Simulation summary

DFT (PBEsol) gives Ni substituting for Si (next to 3 Ge, 6 Si and 5 Ti) in Ti2GeSi3 (C222) (1 in 12) an a-axis lattice constant of 8.252 Å, a lattice parameter b of 8.599 Å, a cell length c of 4.808 Å, an average nearest-neighbor distance at the 14-coordinate dopant site of 2.797 Å and a relative change in volume per atom of 0.042 %.